First-principles data

| crystal | symmetry | case | theory | remark | result |
|---|---|---|---|---|---|
| sodium- and boron-codoped wurtzite ZnO, with 8.33% and 8.33% of cation sites occupied, respectively | - | relaxed lattice parameters and positions (zero stress), one Zn40Na4B4O48 SQS, no configurational averaging | r2SCAN+rVV10 | not checked against measurements | unit-cell dimension a 3.231 angstrom; unit-cell edge c 5.114 angstrom |
| an extra Ir atom in hydrogenated amorphous silicon, with 10% H | - | charge +1, Fermi level at mid-gap, mean over cells' lowest sites | DD-PBE0 on r2SCAN geometries | not checked against measurements; a learned potential made the glass; the glass settled further in some cells | E_sol (ref. free Ir atom) -7.85 eV |
| bare Cu(100) surface | - | surface Cu atom (bonded to H and 8 Cu; level with the adsorbate-free surface's top heavy atom; one of 4 alike) beside the adsorbed product of the step NH3 → NH2* + H* (NH3 dissociates at a bond to H), at a coverage of 0.99/nm² | r2SCAN ΔSCF on r2SCAN+rVV10 geometries | the product may have lower forms | Cu 2p3/2 core-level binding energy relative to EF (calibrated against one experimental peak) 932.61 eV; Cu 2p3/2 core-level shift with respect to the substrate line -0.19 eV; initial-state part of BE(Cu 2p3/2) − BE(substrate Cu 2p3/2) -0.45 eV; Cu 2p3/2 XPS shift due to final-state effects, measured from the substrate's own peak 0.26 eV |
| α-Al2O3 | - | defect pair of substitutional carbon on the aluminum site and substitutional zinc on the aluminum site, charge +2, spin 1, about C1 symmetry, nucleus: O with 4 Al at 1.88 to 2.05 Å, 4.48 Å from the atom with the most spin | r2SCAN on HSE06 geometries | the sign means little, as η is near 1 | quadrupolar coupling constant χ of oxygen-17 -1.51 MHz |
| reaction SiH3CH3* → CH3* + SiH3* on Si-terminated MnP-type RhSi(011) (axes b < a < c) precovered with 4.4 PF3 per nm² | - | cell cross-section 1.58 nm^2 | RPBE//rev-vdW-DF2 | only an estimate, as no saddle converged | reverse activation barrier from the separately adsorbed products 2.35 eV; transition-state energy relative to the gas-phase reactant 3.22 eV |
| precursor complex in the gas-phase ligand metathesis of WOF4 with Al(CH3)2Cl giving WOClF3 and Al(CH3)2F | - | singlet state | PBE0-D3(BJ)//ωB97X-D3(BJ) (ωB97X-V for some structures) | not checked against measurements | H_rel (298 K, separated reactants as zero) -71.5 kJ/mol |
| Si-I | - | defect pair of gold at a substitutional site and sulfur at a substitutional site, ground-state structure at each charge state q | DFT-HSE06 | the spin is unsure | defect level E(+1/0) − Ev, hydrostatic strain with ΔV/V₀ = -1.5% 0.522 eV; defect level E(+1/0) − Ev, hydrostatic strain with ΔV/V₀ = +1.5% 0.534 eV; thermodynamic transition level +1/0 above the valence band edge for -2% biaxial strain on (001), in the most stable defect orientation 0.340 eV; thermodynamic transition level +1/0 above the valence band edge for +2% biaxial strain on (001), in the most stable defect orientation 0.285 eV; ε(+1/0) − E_VBM for the lowest-energy orientation under [110] uniaxial stress at -1% strain 0.422 eV; ε(+1/0) − E_VBM for the lowest-energy orientation under [110] uniaxial stress at +1% strain 0.483 eV |
| a-SiO2 with OH coverage of 4.1 nm⁻² | - | O atom (in C12H28HfO4; bonded to C and Hf; O-C 1.41 Å, O-Hf 1.93 Å; one of 2 alike) of reacted Hf(OiPr)4 (split into C9H21HfO3 (on O) and C3H7O (on Si)), at a coverage of 0.34/nm² | r2SCAN on r2SCAN+rVV10 geometries | one small patch, and a learned potential made the glass; the surface is metastable, as it has a lower form; other products may be lower | atoms-in-molecules (AIM) charge on O in the ground state -1.22 e; O Bader charge (core-hole state, incl. hole charge) -0.70 e; core-hole-induced increase in the adsorbate's Bader electron count (overestimates CT) 0.10; max–min spread in initial-state O 1s chemical shifts among like atoms 0.06 eV |
| the second transition state in the aqueous cleavage of the Si-O bond of SiF3-OAl(OH)2(H2O) (a cluster model of a silicate of Al) by HF with H3O⁺ | - | 3 further explicit waters, etchant at 1 mol/L, its parts already together, associative path; at this point: 2 H transfers | B3LYP-D4/C-PCM | - | Si-O bond distance (bond to the leaving group) 1.645 angstrom; imaginary frequency (absolute value) 655 1/cm |
| one adsorbed N atom on the bare (110) surface of InAs | - | - | r2SCAN+rVV10 | not checked against measurements; one such structure, met by chance | adsorption energy relative to the gas-phase atom after incorporation into or restructuring of the surface -2.784 eV |
| 4H-CSi | #186 | substitutional lanthanum on the carbon site, 4H, La substituting for C(h) in an off-center geometry, charge +2, 1 unpaired electron, [La_C] = 1e20 cm⁻³, free-carrier scattering not included | PBEsol (partly with r2SCAN force constants) + T-matrix and Boltzmann transport | the same calculation in r2SCAN missed its lab check on dopants that give free carriers; the defect's scattering is probably a little low; leaves out scattering by the defect's spin or reorientation; from a small supercell, whose images affect the defect strongly; sensitive to a small gap between the defect's levels | ⟨τph-def⁻¹⟩ at 2 THz (IFC perturbation only) 1.1 ns⁻¹; ⟨τph-def⁻¹⟩ at 3 THz (IFC perturbation only) 8.4 ns⁻¹; ⟨τph-def⁻¹⟩ at 4 THz (IFC perturbation only) 58 ns⁻¹; ⟨τph-def⁻¹⟩ at 6 THz (IFC perturbation only) 180 ns⁻¹; ⟨τph-def⁻¹⟩ at 8 THz (IFC perturbation only) 210 ns⁻¹; ⟨τph-def⁻¹⟩ at 12 THz (IFC perturbation only) 180 ns⁻¹ |
| amorphous In2O3 | - | In atom (bonded to 5 O; 3.37 Å from the defect) at an O vacancy (charge +2; the missing O was bonded to 3 In; nearest metals In at 2.3 Å, In at 2.4 Å, In at 3.3 Å, In at 3.4 Å and In at 4.0 Å) | DFT-r2SCAN | not checked against measurements; a learned potential made the glass; includes a lasting rearrangement of the glass; without the cell's charged background, about 0.2 eV higher per unit of positive charge; with the core hole its sign may differ | initial-state In 1s binding energy relative to the average for indium in the defect-free film 0.01 eV; defect-induced initial-state shift in the In 1s binding energy of the same atom -0.11 eV |
| β-ZrF4(100) | - | ligand transfer F* + SiCl4 → Cl* + SiFCl3, which hands Cl to a top Zr atom (originally bonded to 6 F; already with 2 Cl in place of as many F), 1.54 nm² cell | rev-vdW-DF2//r2SCAN+rVV10 | r2SCAN+rVV10 missed its lab check on barriers | Ea from the adsorbed state 1.54 eV; TS energy relative to separated reactants 1.13 eV; reverse barrier from the adsorbed products 0.72 eV |
| tetragonal SrTiO3 | I4/mcm | Mo on Ti's site, charge -1, spin 3/2, about C4h symmetry, nucleus: Ti with 6 O at 1.88 to 1.99 Å, 3.9 Å from the atom with the most spin, mean of 6 alike | PBEsol on HSE06 geometries | hardly checked against measurements for such a metal; much of the isotropic part may be the PAW potential's error; some of the distortion may be the host's own; the orbital term is left out, and may be large | ⁴⁷Ti Fermi contact term a_iso 1.90 MHz |
| Li+Hf co-substituted rocksalt GaN (cation-site fractions: 4.17% Li, 8.33% Hf) | - | relaxed lattice parameters and positions (zero stress), one Ga42Hf4Li2N48 SQS, no configurational averaging | DFT-r2SCAN | the same calculation in r2SCAN+rVV10 missed its lab check | relative energy with respect to the wurtzite phase 722.5 meV per formula unit |
| hydroxylated β-Ga2O3(010), with 5.8 terminal OH and 5.8 bridging OH per nm² | - | surface O atom (bonded to H and Ga, and to Zr of the adsorbate; accepting an H bond from O; 0.5 Å below the adsorbate-free surface's top heavy atom) beside the adsorbed product of the step O-H* + ZrCp(NMe2)3 → O-Zr(C5H5)(NMe2)2* + HNMe2, coverage 0.73 per nm² | HSE06 ΔSCF on r2SCAN+rVV10 geometries | its lab check passed, but had no case like this; the product may have lower forms | BE(O 1s) relative to E_vac of the surface prior to adsorption (single-line experimental calibration) 536.62 eV; O 1s core-level shift with respect to the substrate line 0.86 eV |
| (Sc, Mo) co-doped TiO2 in the α-PbO2 structure (2 Sc and 1 Mo on Ti sites per 16 f.u.) | - | most stable arrangement identified, cell fully relaxed at 0 GPa | DFT (LDA) | the same calculation in r2SCAN+rVV10 missed its lab check; the rutile cell can't hold a distortion that may lower it; these methods wrongly put other TiO2 phases below rutile; the α-PbO2-type cell's phonons weren't tested | energy relative to rutile -36.1 meV per formula unit |
| amorphous InGaZnO4 | - | O atom (bonded to 1 In and 2 Ga; 3.76 Å from the defect) at an O vacancy with one H 2.7 Å away (charge -1; as H on metal; the missing O was bonded to 1 In and 2 Zn; the metals nearest to the vacant site are Zn at 1.2 Å, Zn at 1.8 Å, In at 2.3 Å, Ga at 2.9 Å and Ga at 2.9 Å) | HSE06 on r2SCAN geometries | such values missed their lab check; a learned potential made the glass; metals trap two of the electrons, and in HSE06 such forms are almost never as stable as charge +1 | electric quadrupole coupling constant C_Q of the O-17 nucleus 4.82 MHz |
| ZnO(10-10) (wurtzite), hydroxylated, with 3.0 terminal OH/nm², 3.0 bridging OH/nm² and 3.0 H2O/nm² | - | Ta atom (in C8H24N4Ta; bonded to 4 N, and to O of the surface) of the adsorbed product of the step O-H* + Ta(NMe2)5 → O-Ta(NMe2)4* + HNMe2, at a coverage of 0.75/nm² | HSE06 ΔSCF on r2SCAN+rVV10 geometries | its lab check passed, but had no case like this; its calibration, in a metal, may not carry over; the product may have lower forms; less sure for a transition metal in a compound | BE(Ta 4f7/2) relative to E_vac of the surface prior to adsorption (single-line experimental calibration) 29.04 eV |
| amorphous indium gallium zinc oxide with an atomic ratio of In:Ga:Zn = 1:4:1 | - | O atom (neighbours Ga at 1.90 Å (which has 4 O), Ga at 1.94 Å (5 O), Ga at 2.06 Å (5 O), Ga at 2.13 Å (5 O); 3.66 Å from the defect) at interstitial H (charge -1; as H on metal; nearest metals Ga at 1.6 Å, Ga at 1.6 Å, Ga at 2.5 Å, Ga at 3.1 Å and Ga at 3.3 Å) | HSE06 on r2SCAN geometries | such values missed their lab check; a learned potential made the glass; usually not the lowest form at this charge; includes a lasting rearrangement of the glass | electric quadrupole coupling constant C_Q of the O-17 nucleus 3.38 MHz; EFG asymmetry parameter η 0.65 |
| wurtzite AlN | P63mc | Hf on Al's site next to Li on Al's site, charge 0, spin 1/2, about C1 symmetry, nucleus: N with 4 Al at 1.88 to 1.90 Å, 2.91 Å from the atom with the most spin | PBEsol on HSE06 geometries | the sign means little, as η is near 1 | ¹⁴N NQCC 0.15 MHz |
| Hf solute at the Σ13 (510)/[001] symmetrical tilt grain boundary of bcc Mo | - | solute on the Mo site 1.6 Å away from the interface plane, boundary area of 0.76 nm² per solute atom | DFT-r2SCAN | this method missed its lab check | ΔE_seg (bulk Mo substitutional reference, negative = exothermic segregation) -0.07 eV |
| beta-N4Si3 | #176 | boron interstitial | DFT-r2SCAN | - | dNN(B–Si) at q = -4 1.85 angstrom |
| ordered Hf0.5Zr0.5O2 | #7 | substitutional manganese on the hafnium site, polar orthorhombic phase, Hf and Zr in alternate (001) planes, charge -1, spin 2, about C1 symmetry, nucleus: Zr with 7 O at 2.04 to 2.25 Å, 3.37 Å from the atom with the most spin | DFT-HSE06 | hardly checked against measurements for such a metal; the isotropic part lacks core polarization | axial hyperfine parameter b of ⁹¹Zr (defined by A∥ = a + 2b) -0.28 MHz |
| gaseous CrOF4 | - | name: tetrafluorooxochromium | binary-encounter-Bethe (BEB) theory on G0W0 levels//ωB97X-D3(BJ) | not checked against measurements | 15 eV total electron ionisation (EI) cross-section 0.0251 Å²; 20 eV total electron ionisation (EI) cross-section 1.26 Å²; 30 eV total electron ionisation (EI) cross-section 4.06 Å²; 50 eV total electron ionisation (EI) cross-section 7.16 Å²; 70 eV total electron ionisation (EI) cross-section 8.54 Å²; 100 eV total electron ionisation (EI) cross-section 9.26 Å² |
| homogeneous gas-phase protolytic reaction between RhCl3 and HBr producing RhBrCl2 and HCl | - | - | PW6B95-D3(BJ)//ωB97X-D3(BJ) | the same calculation in ωB97M-V missed its lab check on transition metals' reaction enthalpies; a ground state's spin is unsure | enthalpy change of the reaction at 298 K -26.3 kJ/mol |
| SnF4 (001) | - | reaction Sn(THF)* + THF(g) → Sn(THF)2* at a top Sn atom (originally bonded to 6 F), 1.65 nm^2 surface supercell | HSE06-D3(BJ)//r2SCAN+rVV10 | not checked against measurements; a state may be metastable | reaction energy of ligand uptake -0.17 eV |
| CH3OH* + O* → CH3O* + OH* over Ru(0001) at an O precoverage of 9.8 per nm² | - | cell cross-section 1.02 nm^2 | harmonic transition-state theory on r2SCAN+rVV10//rev-vdW-DF2 | the same calculation in rev-vdW-DF2 missed its lab check on clean surfaces' barriers | log10 of the site-normalized forward rate constant in s⁻¹ at unit coverages, 200 °C 9.8; log10 of the site-normalized forward rate constant in s⁻¹ at unit coverages, 300 °C 10.3; log10 of the site-normalized forward rate constant in s⁻¹ at unit coverages, 400 °C 10.7; log10 of the backward rate constant in site⁻¹ s⁻¹ at 300 °C and unit coverages 11.8 |
| reactant complex of the gas-phase protolysis Ir(acac)(cod) + HN(CH3)2 → Ir(N(CH3)2)(cod) + Hacac | - | singlet; Hacac: acetylacetone (enol), acac: acetylacetonate, cod: 1,5-cyclooctadiene | PW6B95-D3(BJ)//ωB97X-D3(BJ) | not checked against measurements | H_rel (298 K, separated reactants as zero) -14.0 kJ/mol |
| gaseous WH | - | name: tungsten monohydride | binary-encounter-Bethe (BEB) theory on G0W0 levels//ωB97X-D3(BJ) | not checked against measurements | total electron ionization (EI) cross-section maximum 8.11 Å²; electron impact energy at maximum σ_ion 54 eV |
| the aqueous cleavage of the Si-O bond of SiF3-OSiH3 (a cluster model of SiO2) by NH3 | - | 3 further explicit waters, etchant at 1 mol/L, associative path | B3LYP-D4/C-PCM | this method missed its lab check; another of the molecules may react from a side branch more easily | Gibbs free energy increase at 25 °C between the two points that define the ωB97M-V barrier 35.7 kJ/mol |
| SiTi | #62 | substitutional beryllium on the titanium site, Δμi ≤ 0 and vacancy E_f ≥ 0 as the only bounds on the rich limits, no limits from other compounds | optB86b-vdW on r2SCAN geometries | not checked against measurements | heat of solution of bulk beryllium at the Ti-rich limit 3.25 eV; heat of solution of bulk beryllium at the Si-rich limit 1.71 eV |